Task: estimate the HSE06-D3(BJ) on r2SCAN+rVV10 geometries result for one phosphorus atom on free-standing monolayer hexagonal BN with a B monovacancy whose 3 surrounding atoms are replaced by O (at the landing position).
Answer: total spin magnetic moment 3 μ_B and calculated band gap at Γ for a periodic sheet of 71 atoms 3.79 eV

Task: estimate the LAK on r2SCAN geometries result for a Zn atom (bonded to 4 O; 3.50 Å from the defect) at an O vacancy holding one H (charge -1; as H on metal; the missing O was bonded to 1 In and 2 Ga; nearest metals In at 1.8 Å, Ga at 1.8 Å, Ga at 2.4 Å, Ga at 3.2 Å and Ga at 3.3 Å) in In-Ga-Zn oxide (amorphous, 1:4:1 metal atomic ratio) (remark: such values missed their lab check; a learned potential made the glass; metals trap two of the electrons, and in HSE06 such forms are almost never as stable as charge +1).
Answer: nuclear quadrupole coupling constant C_Q of ⁶⁷Zn 22.7 MHz

Task: estimate the r2SCAN+rVV10//rev-vdW-DF2 result for the sublimation Al2(C4H11OSi)2(CH2SiMe3)4(s) → Al2(C4H11OSi)2(CH2SiMe3)4(g) (C4H11OSi has SMILES C[Si](C)(C)C[O-], CH2SiMe3 has SMILES C[Si](C)(C)[CH2-]) (molecular crystal, space group P-1, 2 formula units per primitive cell, hypothetical packing copied from the Ga analogue) (remark: the same calculation in rev-vdW-DF2 missed its lab check on differences between like compounds).
Answer: electronic sublimation energy (no vibrational corrections) 163.0 kJ/mol and ΔH_sub(298 K) 159.6 kJ/mol

Q: What does HSE06 on r2SCAN geometries give for a Ga atom (with a share of the trapped electrons; neighbours O at 1.87, 1.93, 1.98 and 2.24 Å; nearest metal In at 2.58 Å; 1.64 Å from the defect) at an O vacancy (charge 0; the missing O was bonded to 1 In, 2 Ga and 1 Zn; nearest metals In at 1.6 Å, Ga at 1.6 Å, Ga at 2.7 Å, Zn at 3.1 Å and Ga at 3.2 Å) in In-Ga-Zn oxide (amorphous, 3:2:1 metal atomic ratio) (remark: such values missed their lab check; a learned potential made the glass; the structure isn't a minimum in HSE06; the sign means little, as η is near 1)?
A: The quadrupole interaction constant C_Q of the ⁷¹Ga nucleus is 14.4 MHz and the quadrupole asymmetry parameter η is 0.98.